Calculated properties

* SiH3OC(CH3)(CHC(CH3)(O)) adsorbed on Ir(111): rev-vdW-DF2 (remark: this method missed its lab check on binding energies; a lower, chelated state may have been missed) adsorption Gibbs free energy ΔG_ads(T, p) at T = 200 °C and p = 10 Pa, harmonic approximation -0.11 eV, adsorption Gibbs free energy ΔG_ads(T, p) at T = 300 °C and p = 10 Pa, harmonic approximation 0.18 eV, adsorption Gibbs free energy ΔG_ads(T, p) at T = 400 °C and p = 10 Pa, harmonic approximation 0.48 eV
* CH₃I/ε-TaN(101̄1) (N-terminated surface): r2SCAN+rVV10//rev-vdW-DF2 (remark: the same calculation in rev-vdW-DF2 missed its lab check on binding energies) adsorption Gibbs free energy ΔG_ads(T, p) at T = 200 °C and p = 10 Pa, harmonic approximation -0.51 eV, adsorption Gibbs free energy ΔG_ads(T, p) at T = 300 °C and p = 10 Pa, harmonic approximation -0.28 eV, adsorption Gibbs free energy ΔG_ads(T, p) at T = 400 °C and p = 10 Pa, harmonic approximation -0.06 eV
* HiPr-amd adsorbed on Al-terminated θ-CuAl2(001), HiPr-amd: N,N'-diisopropylacetamidine: rev-vdW-DF2 (remark: this method missed its lab check on binding energies) adsorption Gibbs free energy ΔG_ads(T, p) at T = 200 °C and p = 10 Pa, harmonic approximation -0.20 eV, adsorption Gibbs free energy ΔG_ads(T, p) at T = 300 °C and p = 10 Pa, harmonic approximation 0.15 eV, adsorption Gibbs free energy ΔG_ads(T, p) at T = 400 °C and p = 10 Pa, harmonic approximation 0.48 eV
* WO₂F* on W(110): RPBE//rev-vdW-DF2 (remark: the same calculation in rev-vdW-DF2 missed its lab check on binding energies) adsorption Gibbs free energy ΔG_ads(T, p) at T = 200 °C and p = 10 Pa, harmonic approximation -2.44 eV, adsorption Gibbs free energy ΔG_ads(T, p) at T = 300 °C and p = 10 Pa, harmonic approximation -2.14 eV, adsorption Gibbs free energy ΔG_ads(T, p) at T = 400 °C and p = 10 Pa, harmonic approximation -1.85 eV
* adsorbed CO on Si–Ti-terminated C54-TiSi₂(131) (lattice constants ordered a < b < c): RPBE//rev-vdW-DF2 (remark: the same calculation in rev-vdW-DF2 missed its lab check on binding energies) adsorption Gibbs free energy ΔG_ads(T, p) at T = 200 °C and p = 10 Pa, harmonic approximation -0.01 eV, adsorption Gibbs free energy ΔG_ads(T, p) at T = 300 °C and p = 10 Pa, harmonic approximation 0.23 eV, adsorption Gibbs free energy ΔG_ads(T, p) at T = 400 °C and p = 10 Pa, harmonic approximation 0.48 eV
* CH4 adsorbed on Ru(0001): rev-vdW-DF2 (remark: this method missed its lab check on binding energies) adsorption Gibbs free energy ΔG_ads(T, p) at T = 200 °C and p = 10 Pa, harmonic approximation 0.66 eV, adsorption Gibbs free energy ΔG_ads(T, p) at T = 300 °C and p = 10 Pa, harmonic approximation 0.81 eV, adsorption Gibbs free energy ΔG_ads(T, p) at T = 400 °C and p = 10 Pa, harmonic approximation 0.96 eV
* HiPr-amd adsorbed on Si-terminated NiSi2(111), HiPr-amd: N,N'-diisopropylacetamidine: r2SCAN+rVV10//rev-vdW-DF2 (remark: the same calculation in rev-vdW-DF2 missed its lab check on binding energies) adsorption Gibbs free energy ΔG_ads(T, p) at T = 200 °C and p = 10 Pa, harmonic approximation -0.05 eV, adsorption Gibbs free energy ΔG_ads(T, p) at T = 300 °C and p = 10 Pa, harmonic approximation 0.26 eV, adsorption Gibbs free energy ΔG_ads(T, p) at T = 400 °C and p = 10 Pa, harmonic approximation 0.56 eV
* adsorbed cyclo[CH(SiI₃)CHCHCHCH] on the Si-terminated IrSi(011) surface (axes b < a < c): optB88-vdW//rev-vdW-DF2 (remark: the same calculation in rev-vdW-DF2 missed its lab check on binding energies) adsorption Gibbs free energy ΔG_ads(T, p) at T = 200 °C and p = 10 Pa, harmonic approximation -0.26 eV, adsorption Gibbs free energy ΔG_ads(T, p) at T = 300 °C and p = 10 Pa, harmonic approximation 0.07 eV, adsorption Gibbs free energy ΔG_ads(T, p) at T = 400 °C and p = 10 Pa, harmonic approximation 0.40 eV
* surface-bound Cl atom on Si-terminated CoSi₂(111): optB88-vdW//rev-vdW-DF2 (remark: the same calculation in rev-vdW-DF2 missed its lab check on binding energies) adsorption Gibbs free energy ΔG_ads(T, p) at T = 200 °C and p = 10 Pa, harmonic approximation -2.16 eV, adsorption Gibbs free energy ΔG_ads(T, p) at T = 300 °C and p = 10 Pa, harmonic approximation -1.95 eV, adsorption Gibbs free energy ΔG_ads(T, p) at T = 400 °C and p = 10 Pa, harmonic approximation -1.74 eV
* MoOI2 adsorbed on Mo(110): r2SCAN+rVV10//rev-vdW-DF2 (remark: the same calculation in rev-vdW-DF2 missed its lab check on binding energies; some starts fell apart, so it may be short-lived) adsorption Gibbs free energy ΔG_ads(T, p) at T = 200 °C and p = 10 Pa, harmonic approximation -5.00 eV, adsorption Gibbs free energy ΔG_ads(T, p) at T = 300 °C and p = 10 Pa, harmonic approximation -4.69 eV, adsorption Gibbs free energy ΔG_ads(T, p) at T = 400 °C and p = 10 Pa, harmonic approximation -4.38 eV
* MoO₂I₂ on Si-terminated h-MoSi₂(101̄1): optB88-vdW//rev-vdW-DF2 (remark: the same calculation in rev-vdW-DF2 missed its lab check on binding energies) adsorption Gibbs free energy ΔG_ads(T, p) at T = 200 °C and p = 10 Pa, harmonic approximation -2.12 eV, adsorption Gibbs free energy ΔG_ads(T, p) at T = 300 °C and p = 10 Pa, harmonic approximation -1.82 eV, adsorption Gibbs free energy ΔG_ads(T, p) at T = 400 °C and p = 10 Pa, harmonic approximation -1.53 eV
* HBr adsorbed on Al-terminated Al3Ti(110): r2SCAN+rVV10//rev-vdW-DF2 (remark: the same calculation in rev-vdW-DF2 missed its lab check on binding energies) adsorption Gibbs free energy ΔG_ads(T, p) at T = 200 °C and p = 10 Pa, harmonic approximation 0.73 eV, adsorption Gibbs free energy ΔG_ads(T, p) at T = 300 °C and p = 10 Pa, harmonic approximation 0.93 eV, adsorption Gibbs free energy ΔG_ads(T, p) at T = 400 °C and p = 10 Pa, harmonic approximation 1.13 eV
* Al(CH₃)Cl₂ adsorbed on the Al/Ir-terminated IrAl(110) surface: RPBE//rev-vdW-DF2 (remark: the same calculation in rev-vdW-DF2 missed its lab check on binding energies) adsorption Gibbs free energy ΔG_ads(T, p) at T = 200 °C and p = 10 Pa, harmonic approximation 0.41 eV, adsorption Gibbs free energy ΔG_ads(T, p) at T = 300 °C and p = 10 Pa, harmonic approximation 0.67 eV, adsorption Gibbs free energy ΔG_ads(T, p) at T = 400 °C and p = 10 Pa, harmonic approximation 0.93 eV
* SiI₂ on the silicon-terminated PtSi(011) surface, Miller index referred to axes b < a < c: optB88-vdW//rev-vdW-DF2 (remark: the same calculation in rev-vdW-DF2 missed its lab check on binding energies) adsorption Gibbs free energy ΔG_ads(T, p) at T = 200 °C and p = 10 Pa, harmonic approximation -0.95 eV, adsorption Gibbs free energy ΔG_ads(T, p) at T = 300 °C and p = 10 Pa, harmonic approximation -0.68 eV, adsorption Gibbs free energy ΔG_ads(T, p) at T = 400 °C and p = 10 Pa, harmonic approximation -0.41 eV
* Si2Cl6 adsorbed on Si/Ti-terminated Ti5Si3(0001): rev-vdW-DF2 (remark: this method missed its lab check on binding energies; the program warned about an electronic state; some starts fell apart, so it may be short-lived) adsorption Gibbs free energy ΔG_ads(T, p) at T = 200 °C and p = 10 Pa, harmonic approximation 0.19 eV, adsorption Gibbs free energy ΔG_ads(T, p) at T = 300 °C and p = 10 Pa, harmonic approximation 0.46 eV, adsorption Gibbs free energy ΔG_ads(T, p) at T = 400 °C and p = 10 Pa, harmonic approximation 0.72 eV
* Al(CH₃)Cl₂* on Rh(111): optB88-vdW//rev-vdW-DF2 (remark: the same calculation in rev-vdW-DF2 missed its lab check on binding energies) adsorption Gibbs free energy ΔG_ads(T, p) at T = 200 °C and p = 10 Pa, harmonic approximation -0.76 eV, adsorption Gibbs free energy ΔG_ads(T, p) at T = 300 °C and p = 10 Pa, harmonic approximation -0.50 eV, adsorption Gibbs free energy ΔG_ads(T, p) at T = 400 °C and p = 10 Pa, harmonic approximation -0.24 eV
* SiHF₃ adsorbed on the Ni/Si-terminated NiSi(111) surface: rev-vdW-DF2 (remark: this method missed its lab check on binding energies) adsorption Gibbs free energy ΔG_ads(T, p) at T = 200 °C and p = 10 Pa, harmonic approximation 0.86 eV, adsorption Gibbs free energy ΔG_ads(T, p) at T = 300 °C and p = 10 Pa, harmonic approximation 1.07 eV, adsorption Gibbs free energy ΔG_ads(T, p) at T = 400 °C and p = 10 Pa, harmonic approximation 1.28 eV
* adsorbed AlHBr₂ on Al-terminated Al₃Ta(110): optB88-vdW//rev-vdW-DF2 (remark: the same calculation in rev-vdW-DF2 missed its lab check on binding energies) adsorption Gibbs free energy ΔG_ads(T, p) at T = 200 °C and p = 10 Pa, harmonic approximation -0.95 eV, adsorption Gibbs free energy ΔG_ads(T, p) at T = 300 °C and p = 10 Pa, harmonic approximation -0.68 eV, adsorption Gibbs free energy ΔG_ads(T, p) at T = 400 °C and p = 10 Pa, harmonic approximation -0.42 eV
* AlH₂(CH₂CHCH₂) adsorbed on the Al/Ni-terminated NiAl(110) surface: r2SCAN+rVV10//rev-vdW-DF2 (remark: the same calculation in rev-vdW-DF2 missed its lab check on binding energies) adsorption Gibbs free energy ΔG_ads(T, p) at T = 200 °C and p = 10 Pa, harmonic approximation -1.09 eV, adsorption Gibbs free energy ΔG_ads(T, p) at T = 300 °C and p = 10 Pa, harmonic approximation -0.82 eV, adsorption Gibbs free energy ΔG_ads(T, p) at T = 400 °C and p = 10 Pa, harmonic approximation -0.55 eV
* adsorbed AlHI₂ on Al-terminated RuAl(100): optB88-vdW//rev-vdW-DF2 (remark: the same calculation in rev-vdW-DF2 missed its lab check on binding energies) adsorption Gibbs free energy ΔG_ads(T, p) at T = 200 °C and p = 10 Pa, harmonic approximation -1.39 eV, adsorption Gibbs free energy ΔG_ads(T, p) at T = 300 °C and p = 10 Pa, harmonic approximation -1.11 eV, adsorption Gibbs free energy ΔG_ads(T, p) at T = 400 °C and p = 10 Pa, harmonic approximation -0.83 eV
* SiH₃N(C(CH₃)(NCH₃))(CH₃) adsorbate on the Ni-terminated δ-Ni₂Si(100) slab (bulk lattice constants b < a < c): r2SCAN+rVV10//rev-vdW-DF2 (remark: the same calculation in rev-vdW-DF2 missed its lab check on binding energies; some starts fell apart, so it may be short-lived) adsorption Gibbs free energy ΔG_ads(T, p) at T = 200 °C and p = 10 Pa, harmonic approximation -1.70 eV, adsorption Gibbs free energy ΔG_ads(T, p) at T = 300 °C and p = 10 Pa, harmonic approximation -1.39 eV, adsorption Gibbs free energy ΔG_ads(T, p) at T = 400 °C and p = 10 Pa, harmonic approximation -1.07 eV
* CH2CCHCCH adsorbed on Al/Rh-terminated RhAl(110): rev-vdW-DF2 (remark: this method missed its lab check on binding energies) adsorption Gibbs free energy ΔG_ads(T, p) at T = 200 °C and p = 10 Pa, harmonic approximation -1.76 eV, adsorption Gibbs free energy ΔG_ads(T, p) at T = 300 °C and p = 10 Pa, harmonic approximation -1.43 eV, adsorption Gibbs free energy ΔG_ads(T, p) at T = 400 °C and p = 10 Pa, harmonic approximation -1.11 eV
* atomic I adsorbed on Si-terminated HfSi(210) (axes b < c < a): optB88-vdW//rev-vdW-DF2 (remark: the same calculation in rev-vdW-DF2 missed its lab check on binding energies) adsorption Gibbs free energy ΔG_ads(T, p) at T = 200 °C and p = 10 Pa, harmonic approximation -1.99 eV, adsorption Gibbs free energy ΔG_ads(T, p) at T = 300 °C and p = 10 Pa, harmonic approximation -1.79 eV, adsorption Gibbs free energy ΔG_ads(T, p) at T = 400 °C and p = 10 Pa, harmonic approximation -1.59 eV
* SiCl₃N(CH₃)₂(ads) on Si-terminated WSi₂(112), tetragonal phase: r2SCAN+rVV10//rev-vdW-DF2 (remark: the same calculation in rev-vdW-DF2 missed its lab check on binding energies) adsorption Gibbs free energy ΔG_ads(T, p) at T = 200 °C and p = 10 Pa, harmonic approximation 0.39 eV, adsorption Gibbs free energy ΔG_ads(T, p) at T = 300 °C and p = 10 Pa, harmonic approximation 0.68 eV, adsorption Gibbs free energy ΔG_ads(T, p) at T = 400 °C and p = 10 Pa, harmonic approximation 0.96 eV